Calculated properties

We ran GGA-PBEsol on F interstitial at a prismatic ⟨a⟩ edge dislocation in titanium [P6_3/mmc, No. 194] (Burgers vector b = 1/3⟨11-20⟩, dislocation line ∥ [0001], glide plane (1-100), defect spacing along the line 9.2 Å) and found that its bulk value of the shortest F bond length is 2.14 Å and its Lowdin charge of F, bulk is -0.38 e.

When fluorine interstitial at a 71° mixed dislocation with Burgers vector b = 1/2⟨111⟩ in tungsten [Im-3m, No. 229] (b = 1/2⟨111⟩, line direction ⟨111⟩, slip plane (110), defect spacing of 8.2 Å along the line) is calculated with GGA-PBEsol, the bulk value of the shortest F bond length is 2 Å and the Lowdin charge of F, bulk is -0.26 e.